Within AM05, the Nb_V defect in B2 RuV (Pm-3m) (on 1 of 16 sublattice sites) is found to have a mean density of states in a window of roughly ±0.4 eV centred on E_F of 1.517 states/eV per atom.
In2PdRh3Y2 (P3m1) was studied in r2SCAN-L, where its mean density of states in a window of roughly ±0.4 eV centred on E_F equals 0.611 states/eV per atom.
Within LDA, the P_Bi defect (site 2 of 2) in As2Bi3La6Sb (P-1) (on 1 of 9 sublattice sites) is found to have a mean density of states in a window of roughly ±0.4 eV centred on E_F of 0.202 states/eV per atom.
The Cd_Au defect in Au2Nb (P6/mmm) (on 1 of 18 sublattice sites) was studied in PBEsol, where its mean density of states in a window of roughly ±0.4 eV centred on E_F equals 0.442 states/eV per atom.
The Cl_Se defect (site 2 of 4) in Se2TaTe2W (P3m1) (on 1 of 12 sublattice sites) was studied in r2SCAN+rVV10, where its mean density of states in a window of roughly ±0.4 eV centred on E_F equals 0.377 states/eV per atom.
CuF5Fr2 (P4/mmm) was studied in HSE06, where its mean density of states in a window of roughly ±0.4 eV centred on E_F equals 0.000 states/eV per atom and its highest spin magnetic moment among all atomic sites equals 1.305 μ_B.
Within SOGGA, the Si_Al defect in AgAlLa4Zn2 (R-3m) (on 1 of 4 sublattice sites) is found to have a mean density of states in a window of roughly ±0.4 eV centred on E_F of 0.960 states/eV per atom.
P substituting for O in CuAl2O4 (Fd-3m) (1 in 16) was studied in PBEsol, where its mean density of states in a window of roughly ±0.4 eV centred on E_F equals 0.332 states/eV per atom, its spin polarization near the Fermi level equals -39.87 %, its net magnetic moment of the simulation cell (spin only) equals 0.987 μ_B and its highest spin magnetic moment among all atomic sites equals 0.366 μ_B.
The W_Nb defect in ordered Ta0.5Nb0.5Mo3 (P4/mmm) (on 1 of 4 sublattice sites) was studied in HSEsol, where its mean density of states in a window of roughly ±0.4 eV centred on E_F equals 0.388 states/eV per atom.
The neutral Vac_Pd defect in Nb3Pd (Pm-3n) (supercell size: 32 atoms) was studied in r2SCAN+SOC, where its mean density of states in a window of roughly ±0.4 eV centred on E_F equals 1.046 states/eV per atom.
The Pd_Ru defect in B3Ru2 (P6_3/mmc) (x_Pd = 25%) was studied in WC+SOC, where its mean density of states in a window of roughly ±0.4 eV centred on E_F equals 0.305 states/eV per atom.
Within HSE06, the neutral Vac_Pd defect in GePdTe (P2_13) (supercell size: 24 atoms) is found to have a mean density of states in a window of roughly ±0.4 eV centred on E_F of 0.273 states/eV per atom.
The As_Ge defect (3-fold site) in Co2Ge4La3 (C2/m) (on 1 of 12 sublattice sites) was studied in HISS, where its mean density of states in a window of roughly ±0.4 eV centred on E_F equals 0.311 states/eV per atom.
Within SG4, Y2Ga3Al3 (R-3m) is found to have a mean density of states in a window of roughly ±0.4 eV centred on E_F of 0.356 states/eV per atom.
Within HSEsol, a neutral Sc vacancy in ScFeSi (P4/nmm) (24-atom cell) is found to have a mean density of states in a window of roughly ±0.4 eV centred on E_F of 0.402 states/eV per atom.
Sc6SnGeS4 (C2/m) was studied in HSE06, where its mean density of states in a window of roughly ±0.4 eV centred on E_F equals 0.403 states/eV per atom.
Th3P4-type La3Se4 was studied in r2SCAN+SOC, where its mean density of states in a window of roughly ±0.4 eV centred on E_F equals 0.716 states/eV per atom.
The neutral Zr_i defect in HfOZr2 (Pnna) (supercell size: 32 atoms) was studied in r2SCAN+D3(BJ), where its mean density of states in a window of roughly ±0.4 eV centred on E_F equals 0.552 states/eV per atom.
Within LDA, a sheet of OsTlOCl4 is found to have a mean density of states in a window of roughly ±0.4 eV centred on E_F of 0.532 states/eV per atom.
Cd substituting for Mg in CaMgAg5 (I-4m2) (1 in 4) was studied in HSE12s, where its mean density of states in a window of roughly ±0.4 eV centred on E_F equals 0.303 states/eV per atom.
Cu6PdRh (P4/mmm) was studied in HSE06, where its mean density of states in a window of roughly ±0.4 eV centred on E_F equals 0.363 states/eV per atom.
The Pd_Ni defect in FeIrNbNi (Pmmm) (on 1 of 8 sublattice sites) was studied in r2SCAN, where its mean density of states in a window of roughly ±0.4 eV centred on E_F equals 0.469 states/eV per atom, its spin polarization near the Fermi level equals -43.04 %, its net magnetic moment of the simulation cell (spin only) equals 14.73 μ_B and its highest spin magnetic moment among all atomic sites equals 2.562 μ_B.
Within PBEsol, BFe6Ga2 (P-62m) is found to have a mean density of states in a window of roughly ±0.4 eV centred on E_F of 0.754 states/eV per atom, a spin polarization near the Fermi level of -32.30 %, a highest spin magnetic moment among all atomic sites of 2.284 μ_B, a spin-orbit-induced magnetic anisotropy energy (positive for an easy axis) of -0.072 meV per atom, a uniaxial magnetocrystalline anisotropy constant K_u (positive for easy axis) of -1.053 MJ/m³ and an orbital part of the moment on the most strongly magnetic element of 0.057 μ_B.
The Pb_In defect in In2Ni4Sr (I4/mcm) (on 1 of 8 sublattice sites) was studied in r2SCAN, where its mean density of states in a window of roughly ±0.4 eV centred on E_F equals 0.888 states/eV per atom.